With HISS, we obtain for the Mg2Si3O8(110) surface (C2/m) (t_film = 9.4 Å) an ionisation energy of 9.20 eV. Calculations on a sheet of MgPbBr4 (P2/m) (1 layer) with HSE06+D3 yield an ionisation energy of 7.24 eV. Calculations on the antifluorite Mg2Ge(110) surface (t_film = 9.0 Å) with DFT-LDA yield an ionisation energy of 3.98 eV. Calculations on the ScSr2O3Cl(100) surface (P4/nmm) (t_film = 4.1 Å) with GGA-PBEsol yield an ionisation energy of 5.41 eV. With HISS, we obtain for the (100) surface of K3OBr (P4/mbm) (7.3 Å film) an ionisation energy of 3.29 eV. With HSE, we obtain for the (100) surface of AlB2P2As (C2) (10.3 Å film) an ionisation energy of 5.28 eV. With HSE12, we obtain for the OsK2Br6(001) surface (C2/m) (t_film = 17.8 Å) an ionisation energy of 6.31 eV. Calculations on a 2D sheet of ordered AuBr0.5I0.5 with GGA-PBEsol (remark: doubtful) yield an ionisation energy of 4.71 eV. With GGA-PBEsol, we obtain for the CoRaO6At(11-20) surface (P312) (t_film = 5.2 Å) an ionisation energy of 5.25 eV. Calculations on the orthorhombic MnBiO3(001) surface (t_film = 10.8 Å) with r2SCAN+rVV10 yield an ionisation energy of 4.63 eV. Calculations on the ullmannite-type IrSbSe(001) surface (t_film = 12.4 Å) with GGA-PBEsol yield an ionisation energy of 4.92 eV. Calculations on the (100) surface of SrCuSF (P4/nmm) (9.7 Å film) with HSE yield an ionisation energy of 4.49 eV. Calculations on a sheet of HfS3 with GGA-PBEsol yield an ionisation energy of 5.88 eV. Calculations on the chalcopyrite BeGeAs2(110) surface (t_film = 7.6 Å) with MS2 yield an ionisation energy of 5.32 eV. With HISS, we obtain for the ThBaSb2(11-20) surface (R-3m) (t_film = 4.6 Å) an ionisation energy of 4.43 eV. Calculations on bismuth incorporated on the rhenium sublattice (Bi_Re) in a sheet of ReZrS4 (on 1 of 6 sublattice sites) with r²SCAN yield an ionisation energy of 5.90 eV. Calculations on the NbCuO3(010) surface (P-1) (t_film = 18.0 Å) with r2SCAN+D3(BJ)-ATM yield an ionisation energy of 5.36 eV. Calculations on the CsHO(110) surface (Pnma) (t_film = 9.2 Å) with HSE yield an ionisation energy of 4.78 eV. Calculations on the AgNa2Cl3(100) surface (I4/mmm) (t_film = 7.8 Å) with AM05 yield an ionisation energy of 5.11 eV. With sX-LDA, we obtain for the NaCl-type BaPo(110) surface (t_film = 10.0 Å) an ionisation energy of 4.31 eV. With HLE16, we obtain for the (110) surface of In2SbBi (I-42d) (7.0 Å film) an ionisation energy of 5.37 eV. With GGA-PBEsol, we obtain for the (110) surface of ScAlN2 (P4/nmm) (10.8 Å film) an ionisation energy of 3.80 eV. With GGA-PBEsol, we obtain for the Ga2InAs3(110) surface (C2221) (t_film = 11.0 Å) an ionisation energy of 4.71 eV. With HSE, we obtain for the (11-20) surface of KRhTe2 (R3m) (8.2 Å film) an ionisation energy of 3.87 eV. With HSE12, we obtain for the (010) surface of InGa3AlP5 (Cm) (5.9 Å film) an ionisation energy of 6.07 eV. Calculations on the Ba2SbSnP(010) surface (P21/m) (t_film = 4.6 Å) with r²SCAN yield an ionisation energy of 3.72 eV. Calculations on the WNbLiO6(100) surface (P-421m) (t_film = 4.7 Å) with r2SCAN+rVV10 yield an ionisation energy of 8.11 eV. With r²SCAN, we obtain for the InZnCsP2(100) surface (C2/m) (t_film = 13.3 Å) an ionisation energy of 3.69 eV. Calculations on the (11-20) surface of KBrF6 (R-3m) (3.8 Å film) with r2SCAN+rVV10 yield an ionisation energy of 8.51 eV. Calculations on the TlRbS(110) surface (C2/m) (t_film = 16.8 Å) with MS1 yield an ionisation energy of 3.68 eV. With GGA-PBEsol, we obtain for the BaO3(010) surface (Aea2) (t_film = 10.7 Å) an ionisation energy of 4.47 eV. With HSE12, we obtain for the (10-10) surface of Li4BaBi2 (R-3m) (7.0 Å film) (remark: doubtful: the cells may differ in a second way, such as a distortion that only some of them made, so their differences needn't come from the stated change) an ionisation energy of 3.18 eV.